First-principles data

formula & system & theory & remark & result \\
\hline
O vacancy with added N near the amorphous SiO$_2$/amorphous InGaZnO$_4$ interface & 3.1 Å into the amorphous InGaZnO4 from interface 2 & r²SCAN & one site in one model; the glass itself may hold the carrier; the passivant doesn't stay bonded at the defect; includes a wider rearrangement of the stack; an unsure charge correction; its depth differs with its charge; the same calculation in HSE06 missed its lab check & (+5/0) charge transition level above the VBM of amorphous InGaZnO$_4$ 0.94 eV; (+5/-1) charge transition level above the VBM of amorphous InGaZnO$_4$ 0.96 eV \\
O interstitial near the amorphous Al$_2$O$_3$/amorphous InGaZnO$_4$ interface & 4.4 Å into the amorphous InGaZnO4 from interface 1, bonded to 2 O at charge +2, bonded to 2 Ga + 1 Zn at charge -2 & TASK & one site in one model; one charge is only metastable; the glass itself may hold the carrier; includes a wider rearrangement of the stack; its depth differs with its charge; the same calculation in HSE06 missed its lab check & (+2/+1) charge transition level above the VBM of amorphous InGaZnO$_4$ -0.16 eV \\
an O vacancy with added H near the interface of amorphous HfO2 on amorphous InGaZnO4 & 6.3 Å into the amorphous InGaZnO4 from interface 1 & HSE & one site in one model; the glass itself may hold the carrier; the passivant doesn't stay bonded at the defect; includes a wider rearrangement of the stack; its depth differs with its charge; this method missed its lab check & (+3/+1) charge transition level above the VBM of amorphous InGaZnO$_4$ 2.35 eV \\